Hf2NbAg (space group P4/mmm) | DFT-PBEsol | electronic density of states near the Fermi level (within about 0.2 eV) 0.981 states/eV per atom | Fermi velocity averaged over the Fermi surface 3.722 10⁵ m/s | G<sub>VRH</sub> 36.18 GPa | Hill Young's modulus E<sub>H</sub> 99.21 GPa | elastic tensor component C<sub>11</sub> 158.2 GPa | elastic tensor component C<sub>12</sub> 139.3 GPa
Zn<sub>3</sub>MgO<sub>4</sub> (space group P-4m2) | DFT-r2SCAN | enthalpy of formation -2.0 eV/atom